When adsorbed atomic Si on the (111) surface of Cu (Fm-3m) (unreconstructed, with the A step (close-packed, with a square microfacet), on the vicinal (557) surface with terraces 12.4 Å wide, one Si per 7.6 Å of step, with Si in the terrace's middle, in an hcp hollow, bonded to 3 Cu of the terrace) is calculated with PBEsol (remark: not checked against measurements), the E − E(most stable terrace site) is 0.04 eV.